Compound  Symmetry  System  Functional  Remark  Electron band mass [m_e]
tetragonal Li₂VNbO₆  No. 83  on the lattice of Li2TaNbO6  PBE  doubtful  0.45
monoclinic HgZn₃Se₄  No. 8  on the lattice of HgZn3S4  PBE  doubtful: the cells may differ in a second way, such as a distortion that only some of them made, so their differences needn't come from the stated change  0.10
trigonal Mo₂S₃Se  No. 164  +4.5% shear strain between [1-100] and [11-20]  GFN1-xTB (tight binding)  -  0.99
monoclinic InGaO₃  No. 8  -3.6% uniaxial strain along [010], other dimensions held  PBE  -  0.19
monoclinic Ge₄N₄SO  No. 8  -  PBE  -  0.28
tetragonal KO₄Cl  No. 88  -  PBEsol  -  0.60
monoclinic Mn₃HgS₃Se  No. 6  -  PBE  doubtful  0.88
tetragonal ScAlN₂  No. 123  +1.6% biaxial strain in the (110) plane  WC  -  0.22
cubic GaB₃P₄  No. 215  -  LDA  -  0.24
tetragonal In₂GaBAs₄  No. 82  +2% biaxial strain in the (100) plane  AM05  -  0.03
orthorhombic Ca₃P₄  No. 43  -  PBEsol  doubtful  0.41
trigonal SrMg₂Bi₂  No. 164  -  PBE  -  0.03